Simulation summary

bare W(110), HfCl4 adsorbed on a full inhibitor layer of FC6H4NH2 (bound by FC6H4NH2 → C6H5NF* + ½ H2; 2.7 per nm²), less one molecule per cell,, 1.48 nm² cell / r2SCAN+rVV10 / shortest chlorine–tungsten distance, from the molecule to the surface 2.57 Å / smallest separation between an Hf atom of the molecule and an N atom of an inhibitor 2.27 Å / z(Hf, precursor) − z(top heavy atom, undisturbed layer) 0.3 Å / Bader net charge of the adsorbate -0.16 e